DFT results

bare In0.5Ga0.5As(110), recoil ejection of In from the surface, kick 25° from the outward normal at a random open azimuth to the In atom, which has 3 In-As bonds to the surface and lies 0.71 Å below the highest atom, 1.46 nm² cell at 0 K, one trajectory after a recoil of 6.46 eV by r2SCAN molecular dynamics → sphere-integrated magnetic moment on the In after 19.12 fs 0.00 μB, sphere-integrated magnetic moment on the In after 37.14 fs 0.00 μB, sphere-integrated magnetic moment on the In after 57.15 fs 0.10 μB, sphere-integrated magnetic moment on the In after 82.14 fs 0.03 μB, sphere-integrated magnetic moment on the In after 104.88 fs 0.02 μB, sphere-integrated magnetic moment on the In after 129.34 fs 0.01 μB